crystal, symmetry, functional, average volume per atom [Å3/atom]
MoNiRu, "P-6m2, hexagonal", DFT (PBEsol), 13.2